Calculated properties

Task: estimate the r²SCAN+D3(BJ) result for BaMn2O8 (space group P-3m1).
Answer: V/N 16.4 Å³/atom

Q: What does PET-OMat-S (machine-learned potential) give for HfTa3V4 (space group P4/mmm)?
A: The V/N is 16.5 Å³/atom.

Q: What does PET-OMAD-S (machine-learned potential) give for Ge10SiC (space group Cm) (at p = 1 GPa)?
A: The V/N is 20.1 Å³/atom.

Task: estimate the DFT-PBEsol result for Cr2NiAg (space group P4/mmm) (cell parameters taken from Cr2NiCu).
Answer: total magnetic moment per atom 0.00 μ_B/atom

Task: estimate the PET-OMAD-S (machine-learned potential) result for YAgTe2 (space group C2/m).
Answer: Hill-averaged shear modulus GH 16.66 GPa, VRH Young's modulus 42.83 GPa, ν (Hill average) 0.285, polycrystalline longitudinal elastic wave velocity vl 2.943 km s⁻¹, polycrystalline shear wave velocity 1.613 km s⁻¹ and θD from the mean sound velocity 173.7 K

Task: estimate the DFT-PBEsol result for Sc4AgNi2Hg (space group R-3m) (remark: without LO-TO splitting).
Answer: highest phonon wavenumber at q = 0 (without LO–TO splitting) 235 1/cm

Task: estimate the DFT-r2SCAN result for Bi2ScS4Cl (space group C2/m).
Answer: mean distance between the scandium site and the 6 closest atoms 2.601 Å

Q: What does DFT-PBEsol give for HfWO5 (space group C2/m) (Cm ordering, 86% unlike pairs)?
A: The formation enthalpy is -2.78 eV atom⁻¹.

Task: estimate the mBJ result for Li8ZrSnO8 (space group Amm2).
Answer: electron effective mass 0.89 m₀

Q: What does HSE06+D3(BJ) give for C17H10N5O8Se4 (space group P-1) (remark: doubtful: the cell isn't fully relaxed; without LO-TO splitting)?
A: The highest phonon wavenumber at q = 0 (without LO–TO splitting) is 3325 1/cm.

Task: estimate the MACE-MPA-0 (machine-learned potential) result for Ca4AgGeN2 (space group Amm2).
Answer: Hill-averaged shear modulus GH 30.60 GPa, VRH Young's modulus 76.77 GPa, ν (Hill average) 0.254, polycrystalline longitudinal elastic wave velocity vl 4.964 km s⁻¹, polycrystalline shear wave velocity 2.849 km s⁻¹ and θD from the mean sound velocity 345.4 K

Task: estimate the DFT-PBEsol result for Y2CrPt3Si4 (space group P-4m2).
Answer: minimum optical phonon frequency ω_min at the Γ point (imaginary modes negative) 72.42 1/cm